Within rev-vdW-DF2, NiBrI [R3m] (biaxially strained by +4.5% in the (0001) plane) is found to have a strain normal to the (0001) plane of -2.871 %.